Compound & System & Theory & Remark & Result \\
\hline
(110)-oriented molybdenum with 3.6 × 10¹⁴ bromine atoms/cm² added to its bare surface & recoil ejection of Br from the surface, outermost Br atom with 3 Br-Mo bonds to the surface, 4.458 eV recoil along the outward surface normal, 0.84 nm² cell, 0 K, single trajectory & r2SCAN molecular dynamics & - & force pulling the Br back (at 16.5 fs) 1.84 eV/Å; force pulling the Br back (at 35.34 fs) 1.80 eV/Å; force pulling the Br back (at 53.53 fs) 1.48 eV/Å; force pulling the Br back (at 79.4 fs) 1.05 eV/Å; force pulling the Br back (at 110.61 fs) 0.59 eV/Å; force pulling the Br back (at 140.23 fs) 0.32 eV/Å \\
(110)-oriented copper with 8.4 × 10¹⁴ bromine atoms/cm² added to its bare surface & recoil ejection of Br from the surface, Br sitting 0.16 Å below the top atom, 5-fold coordinated to substrate Cu, one run after a 3.157 eV kick straight out along the normal, lateral cell area 0.72 nm², 0 K & r2SCAN molecular dynamics & may be off, as the trajectory didn't conserve energy well & force pulling the Br back (at 221.01 fs) 0.16 eV/Å \\